Compound, Symmetry, Theory, Largest atom-resolved magnetic moment [Bohr magnetons], Saturation magnetic polarisation Js [T], Energy by which FM order is favored over the best competing order [meV per magnetic atom]
CuFeTeO5F, Pna21, r2SCAN+U, 3.97, 0.00, -37